[Eliashberg theory (on r²SCAN's linear response, with PBEsol's spin-orbit correction)] ScHf4N4 (I4/m): linear specific heat coefficient γel (r2SCAN, incl. any SOC correction) = 12.07 mJ/(mol K²), Tc (anisotropic Eliashberg, r2SCAN, any SOC correction included) = 10.3 K, λ = 0.68, superconducting critical temperature Tc from the isotropic Eliashberg equations = 7.0 K, relative spread of the superconducting gap over the Fermi surface (r2SCAN, with any SOC correction) = 94 %, defect-free London length λL calculated with r2SCAN, including the spin-orbit correction if any = 63 nm
[r²SCAN with independent particles and HSE06's gap, at long wavelengths] TiGeO4 (Cmmm): independent-particle birefringence Δn in the long-wavelength limit = 0.164, n(0) (IPA) = 2.19
[DFT-PBEsol] Tb3ReB7 (#63): electron-phonon-coupling-weighted log-average phonon energy = 27.8 meV, λL (clean limit) = 125 nm, clean-limit coherence length = 51 nm, superconducting gap anisotropy on the Fermi surface = 69 %, product λ⟨ω²⟩ of EPC constant and mean square phonon frequency = 1003 meV²
[PBE0] yttrium hafnate pyrochlore: static relative permittivity = 37
[DFT-r2SCAN] Ti2In (#139): crystallographic density Dx = 6.28 g cm⁻³, formation energy ΔEcp relative to the most competing phases = -9 meV atom⁻¹, E_coh per atom = 4.15 eV atom⁻¹, D(EF) = 0.63 per eV per atom
[DFT-r2SCAN] Sc3NbPd12 (Im-3m): E_f = -0.8 eV atom⁻¹
[DFT-r2SCAN] Mg2Nb2O7 (#12), (010) facet: ionization energy = 7.3 eV
[DFT-r2SCAN] rhombohedral lead niobate (#160): crystallographic density Dx = 6.55 g cm⁻³, formation energy ΔEcp relative to the most competing phases = 7 meV atom⁻¹, E_coh per atom = 6.24 eV atom⁻¹ [observed: density = 6.48 g/cm³ (changbaiite)]